DFT results

With r²SCAN with HSE06 band edges, we obtain for a Ti substitutional on Al in strontium dialuminate (SrAl4O7) (C2/c) (site 8f at 0.17 0.09 0.79) an unpaired-spin count for q = +1 of 0.00 and an unpaired-spin count for q = 0 of 1.
Calculations on the (01-12) surface of BiCr3(BO3)4 (R32) (ending in O over CrBO (out of BiCrB2O2), O and O, from the bulk band edges) with r²SCAN+U yield an electron affinity of 3.15 eV.